Simulation summary

Q: What does DFT-HSE06 give for In$_2$Ga$_2$Al$_3$N$_7$ (No. 8) (remark: doubtful: it includes the strain energy of another functional's geometry)?
A: The ΔE$_{mix}$ vs. Imm2 In$_4$Al$_3$N$_7$ and Imm2 Ga$_4$Al$_3$N$_7$ is 11.53 meV atom⁻¹.

Task: estimate the DFT-HSE06 result for the (10-10) surface of Ru2RhAl3 (P-3m1) (14.6 Å film) (remark: doubtful: it includes the strain energy of another functional's geometry).
Answer: γ$_{surf}$ 2.93 J/m²

Q: What does v2-sregTM give for a neutral Zr vacancy (site 2 of 2) in ZrMoN2 (R-3) (48-atom cell)?
A: The average DOS within approximately ±0.4 eV of the Fermi level is 0.351 states/eV per atom.

Task: estimate the PET-OMAD-S (machine-learned potential) result for In$_3$GaAl$_2$P$_6$ (No. 8).
Answer: enthalpy of formation -0.35 eV/atom

Q: What does DFT-HSE06 give for the Pt$_3$Pd$_2$Zn$_4$ (10-10) surface (No. 164) (11.1 Å slab) (remark: doubtful: it includes the strain energy of another functional's geometry)?
A: The γ$_{surf}$ is 1.62 J/m².

Task: estimate the DFT-PBEsol result for LuPtSn (No. 157).
Answer: average DOS within approximately ±0.4 eV of the Fermi level 0.361 states/eV per atom

Q: What does HSE12s give for a substitutional Sn impurity at the Ca site ($\mathrm{Sn_{Ca}}$) in Ca$_2$CuO$_3$ (dicalcium cuprate) (No. 71) (1 of 10 replaced)?
A: The average DOS within approximately ±0.4 eV of the Fermi level is 0.108 states/eV per atom.

Task: estimate the SevenNet-0 (machine-learned potential) result for LuSc$_3$In$_2$F$_{14}$ (No. 44).
Answer: incompressibility 71 GPa

Task: estimate the DFT-HSE06 result for the (010) facet of barium gold nitride Ba2AuN2 (C2/c, no. 15) (4.3 Å slab).
Answer: ionization potential 1.65 eV

Task: estimate the DFT-r2SCAN result for Ga$_4$Al$_5$InP$_4$Sb$_6$ (No. 8).
Answer: enthalpy of formation -0.31 eV/atom

Q: What does HISS give for a substitutional C impurity at the N site ($\mathrm{C_{N}}$) in ZrNb$_2$N$_3$ (No. 155) (4.17% C-doped)?
A: The average DOS within approximately ±0.4 eV of the Fermi level is 0.256 states/eV per atom.

Task: estimate the DFT-PBEsol result for Co$_2$WGe$_2$ (No. 69).
Answer: volume per atom 13.2 A^3/atom